Computed values

NbV3Au3 (space group P6mm) by WC (remark: not the ground state; doubtful: it includes the strain energy of another functional's geometry) => energy of mixing from Nb4Au3 and V4Au3 in the P6/mmm structure 51.72 meV/atom